At the rVV10 level, a (0001) slab of RhPd (thickness ≈ 9 Å, indexed as {0001} in the underlying hexagonal cell, Au substituted for the outermost Pd) shows an E_vac − EF of 5.44 eV.
At the hybrid DFT (HSE06) level, Ca2Zn3 (100) (Immm, orthorhombic) (4.4 Å thick) shows an E_vac − EF of 2.79 eV.
According to hybrid DFT (HSE06), the (100) surface of InGa3 (I4/mmm) (10.2 Å film) has an E_vac − EF of 4.13 eV.
According to hybrid DFT (HSE06), Ti4AlC2S (11-20) (P-6m2, hexagonal) (6.2 Å thick) has an E_vac − EF of 3.51 eV.
According to HSE12s, WCoGe (10-10) (P-62m, hexagonal) (20.7 Å thick) has an E_vac − EF of 4.48 eV.
According to PBEsol+D3(BJ), InSn3Bi (010) (P2_1/m, monoclinic) (6.0 Å thick) has an E_vac − EF of 3.93 eV.
According to TM, YbPb3 (111) (Pm-3m, cubic) (5.6 Å thick) has an E_vac − EF of 3.51 eV.
At the HISS level, a (110) film of MgRuGa (about 14 Å thick, with In for the outermost Ga) shows an E_vac − EF of 4.35 eV.
According to BLYP, the (001) surface of W2Pt4Ni3 (C2/m) (15.1 Å film) has an E_vac − EF of 4.70 eV.
According to DFT (r2SCAN), Ti4RhCo (101) (P4/mmm, tetragonal) (11.4 Å thick) has an E_vac − EF of 3.21 eV.
At the hybrid DFT (HSE06) level, NbVSb4 (010) (Cm, monoclinic) (5.4 Å thick) shows an E_vac − EF of 4.38 eV.
At the DFT (r2SCAN) level, the (100) surface of HfZr2N (Immm) (9.9 Å film) shows an E_vac − EF of 2.81 eV.
According to EV93, Au6Ag2In (010) (C2/m, monoclinic) (8.3 Å thick) has an E_vac − EF of 4.07 eV.
At the DFT (LDA) level, the (100) surface of Ca2AlF8 (C2/m) (8.8 Å film) shows an E_vac − EF of 7.92 eV.
At the DFT-PBEsol level, Be2Hf (11-20) (P6/mmm, hexagonal) (9.4 Å thick) shows an E_vac − EF of 4.30 eV.
At the DFT (r2SCAN) level, BaAg2Zn2 (100) (I4/mmm, tetragonal) (4.7 Å thick) shows an E_vac − EF of 3.16 eV.
At the vdW-DF2 level, La2Pt2Au (101) (P4/mbm, tetragonal) (12.1 Å thick) shows an E_vac − EF of 3.31 eV.
At the hybrid DFT (HSE06) level, a (110) slab of HgSb2 (about 10 Å thick, with phosphorus in place of the outermost antimony) shows an E_vac − EF of 4.91 eV.
According to AM05, AuAg4Zn4 (110) (I4/mmm, tetragonal) (18.6 Å thick) has an E_vac − EF of 4.15 eV.
According to DFT (r2SCAN), the (110) surface of Sc3Te2S2 (C2/m) (10.7 Å film) has an E_vac − EF of 4.28 eV.
At the HSE12s level, MgLa2 (100) (Cmcm, orthorhombic) (3.8 Å thick) shows an E_vac − EF of 2.90 eV.
According to DFT-PBEsol, Ba3Pt7Ga2 (100) (C2/m, monoclinic) (9.2 Å thick) has an E_vac − EF of 3.50 eV.
According to optB88-vdW, the (010) surface of Ti2TaAl3 (Cmmm) (5.9 Å film) has an E_vac − EF of 4.22 eV.
At the optPBE-vdW level, a (100) slab of BaCuGe3 (thickness ≈ 9 Å, indices referred to the ordered cell, Pt substituted for the outermost Cu) shows an E_vac − EF of 3.89 eV.
According to hybrid DFT (HSE06), ScAlGe (100) (Cmcm, orthorhombic) (9.8 Å thick) has an E_vac − EF of 3.88 eV.
At the DFT-PBEsol level, the (100) surface of SrNiSi3 (I4mm) (10.4 Å film) shows an E_vac − EF of 3.77 eV.
According to r2SCAN+D4, a two-dimensional structure of Te2Se (R3m, rhombohedral) (4 layers thick) (remark: doubtful) has an E_vac − EF of 5.85 eV.
At the hybrid DFT (HSE06) level, Sc2ZrN3 (001) (Immm, orthorhombic) (9.5 Å thick) shows an E_vac − EF of 2.18 eV.
According to DFT (LDA), a (010) slab of MoPt2Si2Ge (approximately 9 Å thick, indexed in the unit cell of the ordered structure) has an E_vac − EF of 4.43 eV.
At the DFT (r2SCAN) level, Y3NiIn5 (10-10) (P-62m, hexagonal) (12.8 Å thick) shows an E_vac − EF of 3.69 eV.
According to DFT-PBEsol, a (110) slab of YPdNiIn (about 9 Å thick, with tin in place of the outermost indium) has an E_vac − EF of 3.37 eV.
At the BLYP level, NiSn3 (10-10) (P6_3/m, hexagonal) (12.2 Å thick) shows an E_vac − EF of 3.88 eV.